Simulation summary

ordered InAs0.25P0.75 in #215, Pd in an interstitial position, chemically ordered alloy
functional: DD-RSH-CAM
nearest-neighbor Pd-P distance (charge state 0): 2.51 angstrom